{"compound": "trigonal In3BP3Sb", "space_group": "No. 156", "method": "RPA@r2SCAN", "formation energy [eV/atom]": 0.15}
{"compound": "tetragonal BaAu2Sn2", "space_group": "No. 139", "method": "PBEsol", "density of states within about 0.2 eV of the Fermi level [states/eV per atom]": 0.450, "shear modulus (Hill average) [GPa]": 23.00, "Young's modulus (Hill average) [GPa]": 62.05, "elastic constant C11 [GPa]": 95.27, "elastic constant C12 [GPa]": 45.67, "elastic constant C13 [GPa]": 61.68}
{"compound": "Rb5NaO2Te", "space_group": "P4/mmm", "method": "HISS", "elastic constant C33 [GPa]": 28.59, "elastic constant C44 [GPa]": 5.26, "Poisson's ratio (Hill average)": 0.333, "longitudinal speed of sound in a polycrystal [km/s]": 3.042, "transverse speed of sound in a polycrystal [km/s]": 1.520, "elastic Debye temperature [K]": 155.0}
{"compound": "ZnSiO3", "space_group": "R3c", "method": "HSE06", "calculated band gap [eV]": 5.82}
{"compound": "hexagonal RbYTe2", "space_group": "No. 194", "method": "LDA", "calculated smallest direct gap [eV]": 1.938}
{"compound": "WC-type RuB", "system": "+1% biaxial strain in the (10-10) plane", "method": "PET-OMAD-S (machine-learned potential)", "volume [Å³/atom]": 10.0}
{"compound": "rhombohedral BaAg4As2", "space_group": "No. 166", "method": "HSE06", "calculated band gap [eV]": 0.00}
{"compound": "orthorhombic Ba3Mg4O7", "space_group": "No. 71", "method": "HSE06", "remark": "doubtful: it includes the strain energy of another functional's geometry", "formation energy [eV/atom]": -2.20}